First-principles data

At the r2SCAN+rVV10 level, atomic N adsorbed on bare AlN(10-10) (coverage 1.08 per nm²) shows a sum of the net atomic Bader charges over the adsorbate of -0.77 e, a change in vacuum level on adsorption of 0.55 eV and an absolute value of the Hirshfeld magnetic moment on the adsorbate of 0.74 Bohr magnetons.
According to a collision-limit estimate on PBE0-D3(BJ), the gas-phase reaction Ru(hfac)3 → Ru(hfac)2 + hfac (hfac: hexafluoroacetylacetonato) (remark: not checked against measurements) has a log10 of an upper bound on the high-pressure rate constant in s⁻¹ at 200 °C of -14.0, a log10 of an upper bound on the high-pressure rate constant in s⁻¹ at 300 °C of -7.7 and a log10 of an upper bound on the high-pressure rate constant in s⁻¹ at 400 °C of -3.3.
At the rev-vdW-DF2 with HSE06 band edges level, substitutional Ir on the Mo site (IrMo) in 2H-MoS2 (P63/mmc, hexagonal) (with the pure elements as reservoirs) (remark: not checked against measurements) shows a formation energy for EF in the middle of the band gap of 4.30 eV and a most stable charge state with the Fermi level at midgap of 0.00 e.
According to vdW-DF2, CF2 on an initially clean (110) surface of RuAl (coverage 1.00 per nm², reacted: split into CF (on Ru) and F (on Al), 1 C-F bond opened) (remark: the same calculation in r2SCAN+rVV10 missed its lab check; other products may be lower) has an adsorption energy of the reacted state relative to the gas-phase molecule (negative if exothermic) of -3.88 eV.
At the HSE06 on r2SCAN geometries level, a Ga atom (neighbours O at 1.81, 1.83, 1.85 and 1.86 Å; nearest metal Zn at 2.83 Å; 2.97 Å from the defect) at interstitial H (charge 0; as H on metal; nearest metals Zn at 1.9 Å, Ga at 2.2 Å, Ga at 2.8 Å, Ga at 2.9 Å and Ga at 3.0 Å) in amorphous gallium zinc oxide with an atomic Ga:Zn ratio of 5:1 (remark: a learned potential made the glass; this method's Ga and In couplings were 30 to 70% too small in two measured radicals; the isotropic part lacks core polarization; this form is never the stable one in HSE06) shows an A_iso(⁶⁹Ga) of -17.0 MHz, a ⁶⁹Ga principal HFCC (smallest in magnitude) of -15.7 MHz, a ⁶⁹Ga HFC tensor principal value of intermediate magnitude of -17.4 MHz and a principal ⁶⁹Ga hyperfine coupling constant of largest magnitude of -17.8 MHz.
At the optB88-vdW//r2SCAN+rVV10 level, the reaction O-[C4H12NSi]* + HfCp2Cl2 → O-Hf(C5H5)2Cl* + [C4H12NSi]Cl (HfCp2Cl2 = dichlorobis(cyclopentadienyl)hafnium) at a full inhibitor layer of bis(dimethylamino)dimethylsilane (bound by SiMe2(NMe2)2 + H* → SiC4H12N* + C2H7N; 2.1 per nm²), less one molecule per cell, on amorphous SiO2 with 4.1×10¹⁴ OH/cm² (1.45 nm² cell) (remark: not checked against measurements; one patch of a glass that a learned potential made; the reference layer relaxed to a lower form; the slab has a lower form) shows a reaction energy from the separated reactants to the adsorbed products of -0.32 eV and a reaction energy from the separated reactants to the separated products of 0.17 eV.
At the PBEsol ΔSCF on r2SCAN+rVV10 geometries level, an N atom (in C4H12N2Sn; bonded to 2 C and Sn; N-C 1.44 to 1.45 Å, N-Sn 2.02 Å) of reacted Sn(NMe2)4 (split into C4H12Cl2N2Sn (with Cl2 from the slab, with no bond to the surface) and 2 × C2H6N (on Si)) on dimerized Si(100) (2×1) with a monolayer of Cl, one on each dimer atom (coverage 0.85 per nm²) (remark: its lab check passed, but had no case like this; other products may be lower) shows a N 1s core-level binding energy (CLBE, from the surface's pre-adsorption vacuum level, aligned to one measured peak) of 403.61 eV.
At the a collision-limit estimate on r2SCAN-D4//PBE0-D3(BJ) with Lindemann falloff level, the gas-phase reaction Nb(N(CH3)2)5 → Nb(N(CH3)2)4 + N(CH3)2 (remark: not checked against measurements) shows a log10 of the upper-bound first-order rate constant (s⁻¹) at 300 °C under 100 Pa of N2 of 1.3.
At the transition-state theory on rev-vdW-DF2 on r2SCAN+rVV10 geometries level, one Ne atom on free-standing monolayer 1H-WSe2 with two Se vacancies, one in each face and as close as they can be (remark: not checked against measurements; bonds of the sheet break open; new bonds form within the sheet; rough, by a factor of ten or more; no tunnelling) shows a base-10 logarithm of the membrane-crossing rate per opening in s⁻¹ from the gas phase at 1 bar and 25 °C of -76.7 and a base-10 logarithm of the membrane-crossing rate per opening in s⁻¹ from the gas phase at 1 bar and 400 °C of -30.3.
At the HSE06 level, Sc on In's site in bixbyite In2O3 (Ia-3) (in its lowest form at each charge) (remark: not checked against measurements) shows a defect relaxation volume for q = 0 of -2.7 Å3, a minimum dE_f/dε over defect orientations for biaxial tensile strain in the (001) plane, charge state 0 of 26 meV/%, a largest (most positive or least negative) strain derivative of the formation energy among defect orientations, (001) biaxial tension, q = 0 of 33 meV/%, a dE_f/dε for uniaxial stress ∥ [110] (ε > 0 in tension, q = 0, min. over orientations) of 9 meV/% and a strain sensitivity of the defect formation energy under [110] uniaxial tensile stress, signed maximum over orientations (q = 0) of 12 meV/%.
At the RPBE//rev-vdW-DF2 level, CF3C(O)CC(O)CF2O adsorbed on the Cu (111) facet (remark: the same calculation in rev-vdW-DF2 missed its lab check) shows an E_f (vs. H2O(g), CH4(g), HF(g), H2(g)) of 13.46 eV.
At the LDA + Landauer transport level, substitutional Mn on Al sites at the θ-CuAl2 (101)[010] symmetric tilt boundary (1.08 solute atoms per nm²) (remark: the same calculation in r2SCAN missed its lab check on pure metals' clean boundaries; a lower structure of the clean boundary exists; what a magnetic solute adds depends strongly on the functional; may not be converged) shows a specific resistance for spin-up electrons of 1.29 fΩ m² and a spin-down specific resistance of 1.46 fΩ m².
At the PBEsol on HSE06 geometries level, Ga on Zn's site next to a vacancy of Zn in InGaZnO4 (P2/m) (Ga and Zn ordered in rows, charge 0, spin 1/2, about Cs symmetry, nucleus: Ga with 5 O at 1.86 to 2.15 Å, 4.47 Å from the atom with the most spin, mean of 2 alike) (remark: this charge is never the stable one; the isotropic part lacks core polarization) shows a Fermi contact term for ⁶⁹Ga of -8.76 MHz and a Ga-69 dipolar hyperfine constant A_dip (A∥ = A_iso + 2A_dip) of 0.35 MHz.
At the r2SCAN ΔSCF on r2SCAN+rVV10 geometries level, a C atom (bonded to 3 H and N; one of 2 alike) of intact adsorbed HNMe2 on O/TiN(111) (1 ML in bulk-continuation N sites, 1/3 of the O present as OH) (coverage 1.08 per nm²) (remark: not checked against measurements; an idealized termination; at best metastable, as a reacted form is lower; the hole is probably overscreened in this small cell) shows a core-level C 1s binding-energy shift (relative to C bonded to 3 H and N in gaseous HNMe2, after adding the adsorbate-free surface's work function) of -0.45 eV and a final-state (screening) part of the C 1s shift (relative to C bonded to 3 H and N in gaseous HNMe2, after adding the adsorbate-free surface's work function) of -1.64 eV.
According to r2SCAN-D4//ωB97X-D3(BJ), gaseous SFCl (name: chlorofluorosulfur) (remark: not checked against measurements) has a vertical IP of 9.56 eV and a VDE of the anion of 3.28 eV.
At the r2SCAN on r2SCAN+rVV10 geometries level, an N atom (bonded to 2 H, and to 2 Ta of the surface) of intact adsorbed NH2 on structurally distorted (100)-oriented cubic TaN with a bare surface (coverage 0.65 per nm²) (remark: the thin slab distorts; the surface is metastable, as it has a lower form) shows a ground-state q_Bader(N) of -1.35 e, a Bader atomic charge q(N) in the core-hole final state, hole charge counted of -1.32 e and an extra electrons in the adsorbate's Bader volumes with the core hole relative to the ground state (overestimate of charge transfer) of 0.48.